Simulation summary

When Hf incorporated on the W sublattice in hexagonal WRh₃ in P6₃/mmc (1 in every 6 substituted) is calculated with MGGAC (remark: doubtful: the average over energy may be far from the value at the Fermi level itself, and can even change the other way), the density of states within about 0.4 eV of the Fermi level is 0.683 states/eV per atom.

When Ga incorporated on the Co sublattice in rhombohedral V₂Mn₃CoSi₂ in R3m (1 in every 4 substituted) is calculated with optB88-vdW, the density of states within about 0.4 eV of the Fermi level is 0.534 states/eV per atom.

When Au incorporated on the Cd sublattice (site 2 of 3) in monoclinic Cd₅HgO₆ in C2/m (1 in every 15 substituted) is calculated with HISS, the density of states within about 0.4 eV of the Fermi level is 0.059 states/eV per atom.

When Ge substituting for Sn in Zr3SnN in Cmcm (1 in 6) is calculated with optB88-vdW, the density of states within about 0.4 eV of the Fermi level is 0.506 states/eV per atom.

When Pt incorporated on the Nb sublattice in Nb₂AlC MAX phase (1 in every 16 substituted) is calculated with DFT (r2SCAN), the density of states within about 0.4 eV of the Fermi level is 0.370 states/eV per atom.

We ran optB88-vdW on a neutral Rh-on-V antisite (site 2 of 4) in V15Rh in Pm-3m (32-atom cell) and found that its density of states within about 0.4 eV of the Fermi level is 1.284 states/eV per atom.

When W incorporated on the Cr sublattice in rhombohedral CaLa₂CrO₆ in R3̄ (1 in every 4 substituted) is calculated with DFT-PBEsol, the density of states within about 0.4 eV of the Fermi level is 0.269 states/eV per atom, the spin polarisation near the Fermi level is 99.94 %, the net spin moment of the cell is 8 μB and the largest spin moment on one atom is 2.181 μB.

We ran DFT (r2SCAN) on orthorhombic CaCuO₂ in Cmmm and found that its density of states within about 0.4 eV of the Fermi level is 0.177 states/eV per atom, its shear modulus (Hill average) is 73.75 GPa, its Young's modulus (Hill average) is 187.5 GPa, its Poisson's ratio (Hill average) is 0.271, its longitudinal speed of sound in a polycrystal is 6.967 km/s and its transverse speed of sound in a polycrystal is 3.902 km/s.

When Y incorporated on the Sr sublattice in cubic Sr₂TiAlO₆ in Fm3̄m (1 in every 8 substituted) is calculated with DFT (r2SCAN), the density of states within about 0.4 eV of the Fermi level is 0.379 states/eV per atom.

We ran LAK on a neutral Sr vacancy in SrPt4Ge2 in P42/mnm (28-atom cell) and found that its density of states within about 0.4 eV of the Fermi level is 0.359 states/eV per atom.

When tetragonal BaPdAgSb₂ in P4/nmm is calculated with r²SCAN+SOC, the density of states within about 0.4 eV of the Fermi level is 0.361 states/eV per atom.

We ran DFT (LDA) on orthorhombic TaWMo₂Se₈ in Imm2 and found that its density of states within about 0.4 eV of the Fermi level is 0.289 states/eV per atom.

When K substituting for Sr in Sr2CaPt7Si2 in C2/m (1 in 6) is calculated with hybrid DFT (HSE06), the density of states within about 0.4 eV of the Fermi level is 0.268 states/eV per atom.

We ran hybrid DFT (HSE06) on Pb incorporated on the Pt sublattice in L12 TiPt₃ (1 in every 24 substituted) and found that its density of states within about 0.4 eV of the Fermi level is 0.625 states/eV per atom.

We ran optB86b-vdW on tetragonal Ca₂MgAg₄Al₃ in P4̄m2 and found that its density of states within about 0.4 eV of the Fermi level is 0.489 states/eV per atom.

When Se substituting for O (next to 2 Ca and 3 Ti) in CaTi2O4 in Cmcm (1 in 24) is calculated with DFT (LDA), the density of states within about 0.4 eV of the Fermi level is 0.446 states/eV per atom.

When Ga incorporated on the Sn sublattice in tetragonal Au₃SnSb₂ in I4/mmm (1 in every 5 substituted) is calculated with hybrid DFT (HSE06), the density of states within about 0.4 eV of the Fermi level is 0.377 states/eV per atom.

We ran v2-sregTM on a neutral Ti vacancy (site 2 of 2) in hexagonal Ti₄C₂AsSe in P6̄m2 (32 atoms per supercell) and found that its density of states within about 0.4 eV of the Fermi level is 0.486 states/eV per atom.

When Cd incorporated on the Mn sublattice in tetragonal MnN (1 in every 16 substituted) is calculated with hybrid DFT (HSE06), the density of states within about 0.4 eV of the Fermi level is 0.194 states/eV per atom, the spin polarisation near the Fermi level is 12.34 %, the net spin moment of the cell is 5.05 μB and the largest spin moment on one atom is 3.776 μB.

We ran DFT-PBEsol on Cr substituting for Nb (4-fold site) in Nb5Si3 in Fmmm (1 in 20) and found that its density of states within about 0.4 eV of the Fermi level is 0.450 states/eV per atom, its spin polarisation near the Fermi level is 7.69 %, its net spin moment of the cell is 1.438 μB and its largest spin moment on one atom is 1.415 μB.

We ran DFT-PBEsol on Cd incorporated on the Mg sublattice in hexagonal Mg₃Pd₂Ag₃ in P6̄2m (1 in every 9 substituted) and found that its density of states within about 0.4 eV of the Fermi level is 0.320 states/eV per atom.

We ran DFT (r2SCAN) on a neutral Cu vacancy in cubic Cu₆InO₈Cl in Fm3̄m (32 atoms per supercell) and found that its density of states within about 0.4 eV of the Fermi level is 0.419 states/eV per atom.

When Ir incorporated on the Ag sublattice in CuAl2-type AgIn₂ (1 in every 8 substituted) is calculated with DFT-PBEsol, the density of states within about 0.4 eV of the Fermi level is 0.388 states/eV per atom.

We ran HSE06+D3(BJ) on Br incorporated on the Te sublattice in tetragonal Zr₃Te₂ in I4/mmm (1 in every 10 substituted) and found that its density of states within about 0.4 eV of the Fermi level is 0.403 states/eV per atom.

We ran DFT-PBEsol on Mn incorporated on the W sublattice (site 1 of 2) in tetragonal MgW₄Ir₅ in P4/mmm (1 in every 16 substituted) and found that its density of states within about 0.4 eV of the Fermi level is 0.590 states/eV per atom, its spin polarisation near the Fermi level is -0.86 % and its largest spin moment on one atom is 1.704 μB.

When HfMoCN in P31m is calculated with r²SCAN+rVV10, the density of states within about 0.4 eV of the Fermi level is 0.413 states/eV per atom.

When La3YSb4 in Cmmm is calculated with sX-LDA, the density of states within about 0.4 eV of the Fermi level is 0.127 states/eV per atom.

When monoclinic HfNbSn₂S₈ in Pm is calculated with HSE06+D3(BJ), the density of states within about 0.4 eV of the Fermi level is 0.236 states/eV per atom.

We ran vdW-DF3-opt1 on Ga substituting for Bi (site 2 of 2) in Bi3Se4 in R-3m (1 in 12) and found that its density of states within about 0.4 eV of the Fermi level is 0.297 states/eV per atom.

We ran DFT (r2SCAN) on hexagonal U₂Ni₁₂P₇ in P6̄ and found that its density of states within about 0.4 eV of the Fermi level is 0.775 states/eV per atom, its spin polarisation near the Fermi level is 19.94 % and its largest spin moment on one atom is 2.053 μB.

We ran DFT-PBEsol on orthorhombic Hf₅ZrC₂P₂ in Amm2 and found that its density of states within about 0.4 eV of the Fermi level is 0.374 states/eV per atom and its energy of mixing from Zr3CP and Hf3CP in the Cmcm structure is 5.576 meV/atom.

When Se incorporated on the Te sublattice in triclinic Sn₃AsTe₂ in P1̄ (1 in every 12 substituted) is calculated with DFT (r2SCAN), the density of states within about 0.4 eV of the Fermi level is 0.396 states/eV per atom.